Simulation summary

Within DFT-LDA, V3Ru (Immm) (on the lattice of Nb3Ru) is found to have a calculated band gap of 0.00 eV.
Within HSE06 hybrid DFT, tetragonal YZnBC (#129) is found to have a calculated band gap of 0.00 eV.
cubic ordered SrS0.75Se0.25 (#221) was studied in HISS+SOC, where its calculated band gap equals 3.67 eV.
orthorhombic N2O (nitrous oxide) (#62) (at a pressure of 1 GPa) was studied in GW (G0W0 from PBEsol), where its calculated band gap equals 10.31 eV.
tetragonal GaAl2Sb3 (#119) (at a pressure of 1 GPa) was studied in GW (G0W0 from r2SCAN), where its calculated band gap equals 1.55 eV.
MgCaTe2 (P4/mmm) was studied in r2SCAN0, where its calculated band gap equals 1.70 eV.
Within PBEsol+DMFT, cubic HgNi (#221) (-2.25% equibiaxial strain in (001)) is found to have a calculated band gap of 0.00 eV.
tetragonal Ag2CdSnSe4 (#121) was studied in r2SCAN meta-GGA, where its calculated band gap equals 0.17 eV.
Within PBEsol+DMFT, tetragonal Heusler FeRh2Sb is found to have a calculated band gap of 0.00 eV.
tetragonal SrMgZnGa2 (#119) (-0.75% equibiaxial strain in (110)) was studied in HISS, where its calculated band gap equals 0.00 eV.
Within DFT (PBEsol), tetragonal Zr3CuZn2 (#123) (same cell size and shape as Ti3CuZn2) is found to have a calculated band gap of 0.00 eV.
tetragonal CdSc2SiN4 (#121) (at a pressure of 10 GPa) was studied in HSE06 hybrid DFT, where its calculated band gap equals 3.22 eV.